Simulation summary

ωB97M-V/SMD//B3LYP-D4 gives the cleavage of the Zr–O bond by aqueous F⁻ in the ZrF₃-OZr(OH)₃ cluster model of ZrO₂ (explicit solvation by 3 extra H2O, etchant conc. 1 M, alternate mechanism to the lowest found, via initial addition of the new ligand to the metal) (remark: this method missed its lab check; the metal has fewer neighbors than in many solids, so may react far more easily than its film; the metal may hold too few waters; ωB97M-V's barriers on metals are below measured ones; forms with a further bridge, which can be much lower, were left out) a Gibbs energy of activation at 25 °C taken as the largest increase from the reactants or any preceding minimum of 69.2 kJ mol⁻¹.